Q: What does HSE06@PBE give for tetragonal Na2Mg2CS (P4mm, No. 99) (+0.75% biaxial strain in the (001) plane)?
A: The calculated smallest direct gap is 1.600 eV.

Task: estimate the hybrid DFT (HSE06) result for orthorhombic Al2GeO5 (Pnma, No. 62) (on the lattice of Al2SiO5).
Answer: calculated smallest direct gap 6.160 eV

Task: estimate the DFT-PBE result for monoclinic NaInI2O6 (Pc, No. 7).
Answer: calculated smallest direct gap 1.072 eV

Q: What does GW (G₀W₀@PBE) give for hexagonal BaCaO2 (P-6m2, No. 187)?
A: The calculated smallest direct gap is 4.363 eV.